Computed values

La<sub>3</sub>Pd<sub>8</sub>Zn<sub>3</sub> (space group C2/m); r²SCAN; plasma frequency 3.44 eV; rms Fermi velocity 4.08 ×10⁵ m/s; resistivity times mean free path 18.6 ×10⁻¹⁶ Ω m²; lowest plasma frequency 3.13 eV; highest plasma frequency 3.64 eV; resistivity times mean free path along best axis 16.4 ×10⁻¹⁶ Ω m²
ScHfCo<sub>2</sub>Al<sub>4</sub> (space group Amm2); r²SCAN; plasma frequency 3.64 eV; rms Fermi velocity 3.59 ×10⁵ m/s; resistivity times mean free path 14.3 ×10⁻¹⁶ Ω m²; lowest plasma frequency 2.91 eV; highest plasma frequency 4.26 eV; resistivity times mean free path along best axis 11.1 ×10⁻¹⁶ Ω m²
AgTi<sub>2</sub>Te<sub>4</sub> (space group P-1); r2SCAN+rVV10; plasma frequency 1.07 eV; rms Fermi velocity 2.61 ×10⁵ m/s; resistivity times mean free path 121 ×10⁻¹⁶ Ω m²; lowest plasma frequency 0.81 eV; highest plasma frequency 1.29 eV; resistivity times mean free path along best axis 93.8 ×10⁻¹⁶ Ω m²
Zr3Au4Ge2 (space group P-62m); r²SCAN; plasma frequency 2.28 eV; rms Fermi velocity 2.92 ×10⁵ m/s; resistivity times mean free path 33.5 ×10⁻¹⁶ Ω m²; lowest plasma frequency 2.08 eV; highest plasma frequency 2.64 eV; resistivity times mean free path along best axis 28.6 ×10⁻¹⁶ Ω m²